First-principles data

[DFT-HSE06] intermetallic NaInSn2 in P2_12_12_1: calculated minimum direct band gap = 0.83 eV
[r²SCAN+rVV10] In(SH)S in Pmn21: average volume per atom = 21.2 Å3/atom
[DFT-r2SCAN] TiP-type HfAs in P63/mmc: surface energy of the most stable facet and termination = 1.07 J/m^2, electron work function for the energetically most favorable surface orientation and termination = 4.88 eV
[HSE06+D3] MgIn2Te2Se2 in P-3m1: average volume per atom = 29.3 Å3/atom
[optB86b-vdW] Pb3(BO3)2 in C2/m: calculated minimum direct band gap = 2.84 eV
[r²SCAN+rVV10] ullmannite-type IrSbSe in P213: magnetic moment = 0.00 Bohr magnetons per atom
[DFT-r2SCAN] intermetallic Ta3WRu in Cmcm: mass per unit volume = 16.58 g/cc, energy relative to the most stable decomposition products = -19 meV per atom, E_coh = 7.93 eV/atom, density of states at the Fermi level = 0.28 per eV per atom
[DFT-r2SCAN] In5As3S3 in Pmm2, (110) facet (remark: on (110), C next to In, H to S): final-state energy for CH4 dissociation onto adjacent sites (r2SCAN) = 0.25 eV